## NaAgF6 in R-3
HSE results
calculated band gap: 3.62 eV

## tungsten oxytetrachloride in I4, +1% biaxial strain in (001), no Poisson relaxation
HSEsol results
calculated band gap: 2.86 eV

## In4GaP2Sb3 in R3m, +0.8% biaxial strain in the (0001) plane
r²SCAN results
calculated band gap: 0.00 eV

## MgGa2Ge in P4/mmm
MS-B86bl results
calculated band gap: 0.00 eV

## Lu2In3Ga3N8 in P3m1, at the lattice parameters of Sc2In3Ga3N8
HSE results
calculated band gap: 1.79 eV

## W3S8O in Cmmm
HSE results
calculated band gap: 0.00 eV

## Sr2CaMg6Sb6 in P-31m
GGA-PBEsol results
calculated band gap: 0.82 eV

## CaNiGa2 in Cmcm
vdW-DF3-opt1 results
calculated band gap: 0.00 eV